{"formula": "β-PbO2", "sg": "P42/mnm", "xc": "r2SCAN", "electronic DOS at the Fermi energy [per eV per atom]": 0.043}
{"formula": "ZnPd3B", "sg": "Cc", "xc": "r2SCAN", "electronic DOS at the Fermi energy [per eV per atom]": 0.19}
{"formula": "GaZnNi6", "sg": "P4/mmm", "xc": "r2SCAN", "electronic DOS at the Fermi energy [per eV per atom]": 0.60}
{"formula": "Zn2Sr3Ge3", "sg": "Cmcm", "xc": "r2SCAN", "electronic DOS at the Fermi energy [per eV per atom]": 0.042}
{"formula": "YPd4GaAl2", "sg": "R-3m", "xc": "r2SCAN", "electronic DOS at the Fermi energy [per eV per atom]": 0.32}
{"formula": "InIrZr", "sg": "Pnma", "xc": "r2SCAN", "electronic DOS at the Fermi energy [per eV per atom]": 0.48}
{"formula": "SnMgSc6", "sg": "P4/mmm", "xc": "r2SCAN", "electronic DOS at the Fermi energy [per eV per atom]": 0.75}
{"formula": "ZrPdAl2", "sg": "Cmcm", "xc": "r2SCAN", "electronic DOS at the Fermi energy [per eV per atom]": 0.36}
{"formula": "Rh3RuSr2Si4", "sg": "P-4m2", "xc": "r2SCAN", "electronic DOS at the Fermi energy [per eV per atom]": 0.30}
{"formula": "ZrSc2Sr3As6", "sg": "C2/m", "xc": "r2SCAN+rVV10", "electronic DOS at the Fermi energy [per eV per atom]": 0.41}
{"formula": "Fe15Ge", "sg": "Cmmm", "xc": "r2SCAN", "electronic DOS at the Fermi energy [per eV per atom]": 0.50}
{"formula": "Th2YCs3Te6", "sg": "C2/m", "xc": "r2SCAN+rVV10", "electronic DOS at the Fermi energy [per eV per atom]": 0.53}